Calculated properties

## CdAs₂(100) deposited on AlF₃(0001)
r²SCAN+rVV10 with HSE06 band edges results
valence-band edge of CdAs₂ above that of AlF₃: 6.82 eV
conduction-band edge of CdAs₂ above that of AlF₃: -3.02 eV

## CaCrO₄ (space group I4₁/amd)
HSE06 results
computed E_g^dir: 3.68 eV

## P-3m1 Sb2Te(0001) on P-6m2 NbN(10-11), fit 3
r²SCAN+rVV10 results
work of interfacial separation: 1.74 J/m^2
minimum distance across the interface d_min: 2.80 Å
ΔΦ (Sb₂Te relative to NbN): 0.703 eV

## PbSe(100) deposited on BaAl₂O₄(0001), lattice match 2
r²SCAN+rVV10 with HSE06 band edges results
valence-band edge of PbSe above that of BaAl₂O₄: 3.09 eV
conduction-band edge of PbSe above that of BaAl₂O₄: -2.23 eV